Calculated properties

Compound; System; Theory; Remark; Result
bare W(110); "bis(diethylamino)silane adsorbed on a full inhibitor layer of aniline (bound by aniline → C6H6N* + ½ H2; 2.7 per nm²), less one molecule per cell,, 1.48 nm² cell, gas at 10 Pa"; transition-state theory on optB88-vdW//r2SCAN+rVV10; "not checked against measurements; with estimated vibrations"; log10 of the equilibrium fractional coverage of the molecular (non-dissociated) precursor state at 250 °C, ignoring its reactions 0.0
bare TiN(100) slab; "MoO2Cl2 adsorbed on a full inhibitor layer of benzaldehyde (bound by benzaldehyde → benzaldehyde*; 2.2 per nm²), lateral cell area 1.78 nm², under 10 Pa of gas"; transition-state theory on optB88-vdW//r2SCAN+rVV10; "not checked against measurements; its electronic state is in doubt; with estimated vibrations"; log10 of the equilibrium fractional coverage of the molecular (non-dissociated) precursor state at 400 °C, ignoring its reactions -2.9
clean (111) surface of copper; "(1-ethyl-1,4-cyclohexadiene)(ethylbenzene)ruthenium adsorbed on a full inhibitor layer of 3-hexyne (bound by hexyne → C6H9* + ½ H2; 2.7 per nm²), lateral cell area 1.48 nm², under 10 Pa of gas"; transition-state theory on optB88-vdW//r2SCAN+rVV10; "not checked against measurements; with estimated vibrations"; log10 of the equilibrium fractional coverage of the molecular (non-dissociated) precursor state at 250 °C, ignoring its reactions -7.6
amorphous HfO2 with 6.7 OH per nm²; "GaCl3 adsorbed on a full inhibitor layer of aniline (bound by aniline + OH* → C6H6N* + H2O; 4.2 per nm²), 1.19 nm² cell, gas at 10 Pa"; transition-state theory on HSE06-D3(BJ)//r2SCAN+rVV10; "not checked against measurements; one patch of a glass that a learned potential made; with estimated vibrations"; log10 of the equilibrium fractional coverage of the molecular (non-dissociated) precursor state at 250 °C, ignoring its reactions -3.5
clean (0001) surface of ruthenium; bis(acetylacetonato)dioxomolybdenum adsorbed, lateral cell area 1.57 nm², under 10 Pa of gas; transition-state theory on r2SCAN+rVV10; a bond of the adsorbed molecule is much longer than in the gas; log10 of the equilibrium fractional coverage of the molecular (non-dissociated) precursor state at 250 °C, ignoring its reactions 0.0
amorphous SiO2 with 4.1 OH per nm²; "MoO2Cl2 adsorbed on a full inhibitor layer of phenol (bound by phenol + OH* → C6H5O* + H2O; 4.1 per nm²), less one molecule per cell,, 1.45 nm² cell, gas at 10 Pa"; transition-state theory on HSE06-D3(BJ)//r2SCAN+rVV10; "not checked against measurements; one patch of a glass that a learned potential made; the slab has a lower form; with estimated vibrations"; log10 of the equilibrium fractional coverage of the molecular (non-dissociated) precursor state at 400 °C, ignoring its reactions -8.4